DFT results

Compound & Space group & Method & m*_e (∥ layers) [m0] & n-type DOS effective mass [m0] & 300 K effective density of conduction-band states N_C [cm^-3] & CB1–CB2 separation within the CBM spin channel [eV] & Hole effective mass [m0] & in-plane m_h* [m0] \\
\hline
NiCo2O6 & #64 & r²SCAN+U+rVV10 & 1.4 & 4.1 & 2.1e+20 & 0.00 & 1.8 & 2.2 \\